First-principles data

DFT (r2SCAN) run on BaIn4Ga3 [P4/mmm], Rb substituting for Ba, 1 in 4 finished: energy of substitution = 1.3 eV